Computed values

## gaseous Ru(CO)4(PF3), name: tetracarbonyl(trifluorophosphine)ruthenium
ωB97M-V//ωB97X-D3(BJ) results
Ru 4d contribution to the orbital from which the electron is removed in vertical ionisation: 45 %
C 2p contribution to the orbital from which the electron is removed in vertical ionisation: 20 %
O 2p contribution to the orbital from which the electron is removed in vertical ionisation: 15 %
P 3s contribution to the orbital from which the electron is removed in vertical ionisation: 7 %
r_rms (ionized orbital, vertical ionization): 1.9 Å

## gaseous Ru(OMe)2, name: dimethoxoruthenium
ωB97M-V//ωB97X-D3(BJ) results
Ru 4d contribution to the orbital from which the electron is removed in vertical ionisation: 44 %
O 2p contribution to the orbital from which the electron is removed in vertical ionisation: 33 %
Ru 5s contribution to the orbital from which the electron is removed in vertical ionisation: 15 %
H 1s contribution to the orbital from which the electron is removed in vertical ionisation: 4 %
r_rms (ionized orbital, vertical ionization): 1.7 Å

## gaseous RuCl3, name: ruthenium trichloride
ωB97M-V//ωB97X-D3(BJ) results
Ru 4d contribution to the orbital from which the electron is removed in vertical ionisation: 81 %
Ru 5s contribution to the orbital from which the electron is removed in vertical ionisation: 10 %
Cl 3p contribution to the orbital from which the electron is removed in vertical ionisation: 9 %
r_rms (ionized orbital, vertical ionization): 1.2 Å

## gaseous RuH4, name: ruthenium tetrahydride
ωB97M-V//ωB97X-D3(BJ) results
Ru 4d contribution to the orbital from which the electron is removed in vertical ionisation: 100 %
r_rms (ionized orbital, vertical ionization): 1.0 Å

## gaseous RuF3, name: ruthenium trifluoride
ωB97M-V//ωB97X-D3(BJ) results
Ru 4d contribution to the orbital from which the electron is removed in vertical ionisation: 78 %
F 2p contribution to the orbital from which the electron is removed in vertical ionisation: 21 %
r_rms (ionized orbital, vertical ionization): 1.2 Å

## gaseous Ru(N2), name: (dinitrogen)ruthenium
ωB97M-V//ωB97X-D3(BJ) results
Ru 4d contribution to the orbital from which the electron is removed in vertical ionisation: 99 %
r_rms (ionized orbital, vertical ionization): 1.1 Å

## gaseous Ru(PMe3), name: (trimethylphosphine)ruthenium
ωB97M-V//ωB97X-D3(BJ) results
Ru 4d contribution to the orbital from which the electron is removed in vertical ionisation: 48 %
Ru 5s contribution to the orbital from which the electron is removed in vertical ionisation: 44 %
P 3p contribution to the orbital from which the electron is removed in vertical ionisation: 5 %
r_rms (ionized orbital, vertical ionization): 1.7 Å

## gaseous Ru(PhEt)(chd), name: (1,3-cyclohexadiene)(ethylbenzene)ruthenium
ωB97M-V//ωB97X-D3(BJ) results
Ru 4d contribution to the orbital from which the electron is removed in vertical ionisation: 50 %
C 2p contribution to the orbital from which the electron is removed in vertical ionisation: 42 %
r_rms (ionized orbital, vertical ionization): 1.9 Å

## gaseous Ru(EtCp)(CO), name: carbonyl(ethylcyclopentadienyl)ruthenium
ωB97M-V//ωB97X-D3(BJ) results
Ru 4d contribution to the orbital from which the electron is removed in vertical ionisation: 52 %
C 2p contribution to the orbital from which the electron is removed in vertical ionisation: 41 %
O 2p contribution to the orbital from which the electron is removed in vertical ionisation: 4 %
r_rms (ionized orbital, vertical ionization): 1.8 Å

## gaseous RuF(CO)3, name: tricarbonylfluororuthenium
ωB97M-V//ωB97X-D3(BJ) results
Ru 4d contribution to the orbital from which the electron is removed in vertical ionisation: 66 %
F 2p contribution to the orbital from which the electron is removed in vertical ionisation: 14 %
O 2p contribution to the orbital from which the electron is removed in vertical ionisation: 10 %
C 2p contribution to the orbital from which the electron is removed in vertical ionisation: 7 %
r_rms (ionized orbital, vertical ionization): 1.5 Å

## gaseous RuH(PF3), name: hydrido(trifluorophosphine)ruthenium
ωB97M-V//ωB97X-D3(BJ) results
Ru 4d contribution to the orbital from which the electron is removed in vertical ionisation: 100 %
r_rms (ionized orbital, vertical ionization): 1.1 Å

## gaseous RuFCl3, name: trichlorofluororuthenium
ωB97M-V//ωB97X-D3(BJ) results
remark: a ground state's spin is unsure
Ru 4d contribution to the orbital from which the electron is removed in vertical ionisation: 56 %
Cl 3p contribution to the orbital from which the electron is removed in vertical ionisation: 38 %
F 2p contribution to the orbital from which the electron is removed in vertical ionisation: 5 %
r_rms (ionized orbital, vertical ionization): 1.7 Å